Simulation summary

According to HSE06, Mg4AuBi [P4/mmm] has a computed energy gap of 0.0 eV.
At the r²SCAN level, Ti3Zn2Al2 [Immm] shows a computed energy gap of 0.0 eV.
According to r2SCAN+U, Mn2V3W(PO4)6 [P1] has a computed energy gap of 1.3 eV.
At the HSE06 level, Sn4GeSe6 [Cc] shows a computed energy gap of 1.1 eV.
According to HSE06, Ba2SnBr [C2/m] has a computed energy gap of 0.0 eV.
At the HSE06 level, C14H12N2O2 [Pc] shows a computed energy gap of 2.9 eV.
According to HSE06, Nd2HgO4 [C2/m] (remark: 4f levels left out) has a computed energy gap of 3.8 eV.
At the HSE06 level, LuNi7O12 [Im-3] shows a computed energy gap of 0.0 eV.
According to HSE06, Sr6Cr9O2S22 [R-3] has a computed energy gap of 0.0 eV.
At the HSE06 level, LiPdInF6 [P42nm] shows a computed energy gap of 4.2 eV.
At the HSE06 level, Na2CePuBr8 [P2/m] shows a computed energy gap of 3.5 eV.
According to r2SCAN+rVV10, LiMgInBr6 [P-31c] has a computed energy gap of 3.1 eV.
At the HSE06 level, Y7NiS5 [Cmcm] shows a computed energy gap of 0.0 eV.
According to HSE06, Th4CmO10 [I4/mmm] has a computed energy gap of 1.2 eV.
According to HSE06, Ni6Zn2C [P4/mmm] has a computed energy gap of 0.0 eV.
At the HSE06 level, ferroelectric orthorhombic hafnium(IV) oxide shows a computed energy gap of 6.1 eV. Measurements on HfO2 (phase not stated) find a band gap of 5.68 eV.
According to HSE06, Ce2PoO2 [I4/mmm] has a computed energy gap of 2.2 eV.
According to r²SCAN, SrCa2 [I4/mmm] has a computed energy gap of 0.0 eV.
At the r2SCAN+U level, Co2TeO3 [C2/c] shows a computed energy gap of 0.7 eV.
According to HSE06, RbCu(CO3)2 [R-3] has a computed energy gap of 2.0 eV.
According to HSE06, YCdInS4 [Imma] has a computed energy gap of 2.1 eV.
According to r²SCAN, ScRhIn5 [P4/mmm] has a computed energy gap of 0.0 eV.
At the HSE06 level, C15H26O3S [P1] shows a computed energy gap of 5.9 eV.
At the HSE06 level, ordered K0.8Na0.2H [R-3m] shows a computed energy gap of 4.5 eV.